{"compound": "dissociation of adsorbed WBr into adsorbed W and Br on the Si-terminated (112) surface of tetragonal WSi₂ precovered with 14.5 Si per nm²", "system": "1.24 nm² cell", "method": "RPBE//rev-vdW-DF2", "remark": "the barrier may be too high, as the path starts above the reactants' lowest state; the search may have missed a lower arrangement of the layer", "energy of the transition state less that on the clean surface, both relative to the gas [eV]": -0.01}
{"compound": "the transition state of the gas-phase oxidative addition TaHCp2 + SiH4 → TaH2(SiH3)Cp2", "system": "triplet path, step 1 of 2", "method": "ωB97X-D3(BJ)", "Si-H distance (bond that the reaction breaks) [Å]": 1.55, "Si-H Mayer bond order (bond that the reaction breaks)": 0.68, "Ta-Si distance (bond that the reaction forms) [Å]": 2.78, "Ta-Si Mayer bond order (bond that the reaction forms)": 0.51, "Ta-H distance (bond that the reaction forms) [Å]": 2.15, "Ta-H Mayer bond order (bond that the reaction forms)": 0.20}
{"compound": "In-Ga-Zn oxide (amorphous, 2:1:3 metal atomic ratio)", "system": "O atom (bonded to 1 In, 1 Ga and 1 Zn at 1.82 to 2.12 Å), defect-free, quenched sample 7", "method": "r2SCAN", "remark": "such values missed their lab check; a learned potential made the glass", "quadrupole coupling C_Q of ¹⁷O [MHz]": 5.42, "field-gradient asymmetry η": 0.69}
{"compound": "breaking of the Si-Ge bond in a cluster model of SiGe, SiH₂(GeH₃)-GeH₃, on reaction with F⁻ in the aqueous phase", "system": "1 further explicit water, etchant at 1 mol/L, associative path", "method": "PBE0-D3(BJ)/SMD//B3LYP-D4", "remark": "this method missed its lab check; the change with temperature is unreliable; with so few waters the barrier may be far off; ωB97M-V's barriers for Ge and SiGe are far above those from measured etch rates", "log10 of the Eyring rate per bond in s⁻¹ (80 °C, 1 mol/L of etchant)": 4.5}
{"compound": "single Ti atom adsorbed on clean RuAl(110)", "method": "RPBE", "remark": "the same calculation in r2SCAN+rVV10 missed its lab check on barriers", "hopping diffusion barrier in the easiest direction [eV]": 1.135, "hopping diffusion barrier in the second easiest direction [eV]": 1.161}
{"compound": "a-In-Ga-O (cation ratio In:Ga = 1:5)", "system": "O atom (bonded to 2 In and 2 Ga at 1.96 to 2.35 Å), defect-free, quenched sample 4", "method": "r2SCAN", "remark": "such values missed their lab check; a learned potential made the glass", "quadrupole coupling C_Q of ¹⁷O [MHz]": 3.35, "field-gradient asymmetry η": 0.53}
{"compound": "Si_Al–C_N complex at the 180° domain wall lying in the (112̄0) plane of wurtzite AlN", "system": "the armchair inversion boundary, charge 0, defect at (0.333, 0.667, 0) and (0.333, 0.667, -0.5) of the non-polar parent's cell, one defect per 107 Å² of wall, wall moving held flat", "method": "PBEsol on r2SCAN+rVV10 geometries", "remark": "not checked against measurements", "barrier for the wall to step through the defect (easier direction) [eV]": 1.262, "barrier for the wall to step through the defect (harder direction) [eV]": 1.928, "highest overall climb for the wall to pass the defect (easier direction) [eV]": 1.912, "highest overall climb for the wall to pass the defect (harder direction) [eV]": 2.614, "barrier for the same area of wall without the defect [eV]": 1.873}
{"compound": "diamond cubic silicon", "space_group": "No. 227", "system": "chromium interstitial, charge +1, 5 unpaired electrons", "method": "PBEsol (partly with r2SCAN force constants) + T-matrix", "remark": "not checked against measurements; leaves out scattering by the defect's spin or reorientation", "lowest resonant phonon-scattering frequency (sharp or broad, from the scattering phase shifts) [THz]": 6.3}
{"compound": "4H-silicon carbide", "space_group": "No. 186", "system": "defect pair of a gallium-on-silicon substitution and a native carbon interstitial, 4H polytype, charge 0, spin 1/2, on the quasi-cubic site of Si, about Cs symmetry, nucleus: C with 4 Si at 1.86 to 1.90 Å, 3.02 Å from the atom with the most spin, mean of 2 alike", "method": "r2SCAN on HSE06 geometries", "net spin on the atom (in its Voronoi cell) [electrons]": 0.018}
{"compound": "In-Ga-Zn oxide (amorphous, 2:3:1 metal atomic ratio)", "system": "O atom (bonded to 1 In, 1 Ga and 1 Zn; 2.85 Å from the defect) at an O vacancy (charge 0; the missing O was bonded to 2 Ga and 1 Zn; nearest metals Ga at 1.5 Å, Zn at 1.8 Å, In at 2.5 Å, Ga at 3.0 Å and Zn at 3.2 Å)", "method": "HSE06 on r2SCAN geometries", "remark": "such values missed their lab check; a learned potential made the glass", "quadrupole coupling C_Q of ¹⁷O [MHz]": 6.04}
{"compound": "heterobilayer with GaSe on top of polar CuBiP₂Se₆", "system": "√3×√3 on 1×1 cells, rotated by 30°, the polar layer strained to fit, as the polar layer's dipole switches from away from GaSe to toward it", "method": "HSE06-D3(BJ) on r2SCAN+rVV10 geometries", "remark": "not checked against measurements", "change in the electrostatic potential step (vacuum above minus below) [V]": 0.562}
{"compound": "bare Ir(111) surface", "system": "band of the bend of CH bonded to two C and Ir (the 3rd highest in wavenumber of 6 such; one mode per cell) at the reacting site after the step Pt(MeCp)Me3 → Pt(MeCp)Me2* + Me*, 1.0 nm² cell", "method": "r2SCAN+rVV10", "remark": "such values missed their lab check in r2SCAN+rVV10; other bonds also changed, which the equation doesn't show; the product may have lower forms", "harmonic wavenumber [cm-1]": 1171}
{"compound": "(101) face of alpha-cristobalite (SiO₂) bearing 4.9 OCH₃ groups per square nanometer", "system": "surface O atom (bonded to Si, and to Si of the adsorbate; 0.8 Å below the adsorbate-free surface's top heavy atom) beside reacted SiCl4 (split into Cl3Si (on O) and CH3Cl (with CH3 from the slab, with no bond to the surface)), coverage 0.61 per nm²", "method": "r2SCAN+rVV10", "remark": "other products may be lower", "bond length O-Si [Å]": 1.63, "bond length O-Si (to the adsorbate) [Å]": 1.59}
{"compound": "hexagonal zirconium diboride", "space_group": "No. 191", "system": "vacancy-assisted magnesium migration, on Zr's site, paired with a vacancy of Zr", "method": "PBEsol on r2SCAN geometries", "remark": "not checked against measurements; may not be converged with the cell's size", "solute-vacancy binding energy (positive if they attract) [eV]": -0.30}
{"compound": "bare monoclinic ZrO2(-111)", "system": "F atom (bonded to C; one of 2 alike) of intact adsorbed CHF3, coverage 0.75 per nm²", "method": "HSE06 ΔSCF on r2SCAN+rVV10 geometries", "remark": "not checked against measurements", "core-level F 1s binding-energy shift (relative to F bonded to C in gaseous CHF3) [eV]": -0.45}
{"compound": "gas-phase ligand exchange between RuCl₄ and SiH₂I₂ to form RuCl₃I and SiH₂ClI", "method": "transition-state theory with Eckart tunneling on PBE0-D3(BJ)//ωB97X-D3(BJ)", "remark": "not checked against measurements; a ground state's spin is unsure; part of the path wasn't followed, so the barrier may be higher", "log10 of the rate constant in cm³ molecule⁻¹ s⁻¹ (100 °C, high-pressure limit)": -22.5, "log10 of the rate constant in cm³ molecule⁻¹ s⁻¹ (200 °C, high-pressure limit)": -20.9, "log10 of the rate constant in cm³ molecule⁻¹ s⁻¹ (300 °C, high-pressure limit)": -19.8, "log10 of the rate constant in cm³ molecule⁻¹ s⁻¹ (400 °C, high-pressure limit)": -19.0}
{"compound": "Ce-doped orthorhombic Pbcn HfO₂ with 12.5% of cation sites doped", "system": "clamped to the polar phase's (111) plane at +2% biaxial strain, in its own lowest orientation, one quasi-random Hf28Ce4O64 cell", "method": "r2SCAN+rVV10", "remark": "not checked against measurements", "energy relative to the polar Pca21 film [meV per formula unit]": 38.5}
{"compound": "amorphous In-Ga-Zn oxide (In:Ga:Zn = 5:1:6)", "system": "O atom (neighbours Ga at 1.89 Å (which has 4 O), Zn at 2.01 Å (4 O), Zn at 2.15 Å (3 O), In at 2.21 Å (6 O); 2.66 Å from the defect) at interstitial H (charge -1; as H on metal; nearest metals Zn at 1.6 Å, Zn at 1.7 Å, In at 3.1 Å, In at 3.4 Å and Zn at 3.4 Å)", "method": "LAK on r2SCAN geometries", "remark": "such values missed their lab check; a learned potential made the glass; usually not the lowest form at this charge; includes a lasting rearrangement of the glass; the sign means little, as η is near 1", "quadrupole coupling C_Q of ¹⁷O [MHz]": -2.72, "field-gradient asymmetry η": 1}
{"compound": "h-BN", "space_group": "P63/mmc", "system": "N on B's site next to interstitial H, at the measured lattice, charge -2, spin 1/2, about C1 symmetry, nucleus: N with 3 B at 1.43 to 1.47 Å, 3.06 Å from the atom with the most spin", "method": "HSE06", "isotropic ¹⁴N hyperfine coupling a [MHz]": 5.09, "axial ¹⁴N hyperfine coupling b (A∥ = a + 2b) [MHz]": 0.84, "net spin on the atom (in its Voronoi cell) [electrons]": 0.011, "net s spin on the atom (in its PAW sphere) [electrons]": 0.002, "net p spin on the atom (in its PAW sphere) [electrons]": 0.007}
{"compound": "HZO", "space_group": "No. 65", "system": "cobalt interstitial", "method": "r2SCAN", "remark": "a lower state may be missing", "unpaired electrons (charge +4)": 1, "unpaired electrons (charge +3)": 0.0, "unpaired electrons (charge +1)": 2, "unpaired electrons (charge -1)": 0.0, "local moment on the Co atom (charge +4, in its PAW sphere) [μB]": 0.88, "local moment on the Co atom (charge +1, in its PAW sphere) [μB]": 1.90}
{"compound": "bare beta-Mo₂N(001)", "system": "etch step *Mo + *NH2 + HF(g) → *Mo-F + NH3(g) (HF turning NH2 into NH3; once the site has reacted with 2 HF), 1.44 nm² cell", "method": "r2SCAN+rVV10", "remark": "not checked against measurements; r2SCAN+rVV10's magnetism here may be an artefact; the surface is metastable, as it has a lower form", "adsorption energy before reaction (negative if bound) [eV]": -0.95, "reaction energy (from the separated reactants to the separated products, at the best site found) [eV]": 0.00, "reaction energy (from the separated reactants to the adsorbed products, before desorption) [eV]": -1.59}
{"compound": "oxygen vacancy near the interface of (0001)-oriented GaN with Al₂O₃", "system": "2.7 Å into the amorphous Al2O3 from interface 1, the Ga face, (0001), of GaN against Al2O3, total charge +2, reaction: H in the O vacancy + H on a nearby anion → the vacancy + H2", "method": "HSE06 + transition-state theory with a kT/h prefactor", "remark": "one path at one site in one model; not checked against measurements", "log10 of the zero-point-corrected forward rate per second (at 125 °C)": 11.0, "log10 of the zero-point-corrected forward rate per second (at 400 °C)": 12.0, "log10 of the zero-point-corrected reverse rate per second (at 125 °C)": 5.2, "log10 of the zero-point-corrected reverse rate per second (at 400 °C)": 8.6}
{"compound": "vitreous TiSi₂O₆", "system": "reaction Si-O + NH3 → Si-NH2 + H-O of one molecule with one Si-O bond, at one 1.66 Å bond picked for a low transition state, with the attacked Si bonded to 4 O, and the leaving O to 1 Si and 1 Ti at an angle of 142° to the bond", "method": "r2SCAN on r2SCAN+rVV10 geometries", "remark": "not checked against measurements; a learned potential made the glass; other bonds change too; the search is unsure in glasses with a metal; counted from a lower form of the glass", "energy of the molecule beside the bond before it reacts (relative to the free gas and the empty glass) [eV]": 0.09}
{"compound": "oxygen-vacancy–sulfur complex near the interface of an amorphous Al₂O₃ film on amorphous InGaZnO₄", "system": "0.6 Å into the amorphous Al2O3 from interface 1", "method": "HSE06", "remark": "one site in one model; a lower structure may be missing; the passivant doesn't stay bonded at the defect; includes a wider rearrangement of the stack; an unsure charge correction; its depth differs with its charge; not checked against measurements", "binding energy (positive if bound) relative to a free S atom (Fermi level at the VBM of amorphous InGaZnO4) [eV]": 6.93}